Compound	Space group	System	Functional	Remark	Result
ordered Ga$_{0.75}$Al$_{0.25}$P	No. 156	-	vdW-DF2	-	calculated largest gap near E$_{F}$ 1.497 eV; calculated HOMO-LUMO energy gap ΔE$_{HL}$ 1.497 eV
TiNbCo$_{4}$Al$_{2}$	No. 115	silver dopant on a titanium site, 1/4 substitution	r2SCAN+rVV10+SOC	-	density of electronic states g(E) within roughly 0.4 eV on either side of the Fermi level 0.719 states/eV per atom
β-molybdenum diboride	No. 166	zirconium dopant on a molybdenum site, 1/8 substitution	hybrid DFT (HSE06)	doubtful: it includes the strain energy of another functional's geometry	substitution energy -0.63 eV
Ga$_{2}$SnBi$_{2}$	No. 139	(101) facet, slab thickness = 7.5 Å	HISS	-	work function Φ 4.18 eV
HfTi3Bi2P2	P3m1	-	MACE-MPA-0 (machine-learned potential)	without LO-TO splitting	highest Γ-point phonon frequency 362 cm-1
Pd$_{4}$Te	No. 114	(110) facet, slab thickness = 7.6 Å	DFT (r2SCAN)	-	average distance from each atom to its closest neighbor 2.588 Å; distance between the top and bottom atomic planes of the slab 6.466 Å; shortest interatomic distance 2.536 Å
Ba$_{3}$Nb$_{2}$TiO$_{9}$	No. 164	-	SevenNet-l3i5 (machine-learned potential)	-	isotropic shear modulus μ (Hill approximation) 79.22 GPa; E$_{VRH}$ 202.9 GPa; c$_{11}$ 257.6 GPa; c$_{12}$ 100.5 GPa; c$_{13}$ 104.4 GPa; c$_{33}$ 255.9 GPa
FrYO$_{2}$	No. 194	-	DFT (PBEsol)	without LO-TO splitting	highest Γ-point phonon frequency 477 cm-1